Crystal, Symmetry, Method, Electronic density of states at the Fermi level N(EF) [per eV per atom]
silver fluoride Ag₂F₅, #15, DFT (r2SCAN), 0.30
barium iron indium oxide Ba₂FeInO₆, #225, r2SCAN+U, 0.23
intermetallic Au₄Ga₃Sn₃, #156, DFT (r2SCAN), 0.33
intermetallic Ti₃Rh, #63, DFT (r2SCAN), 0.62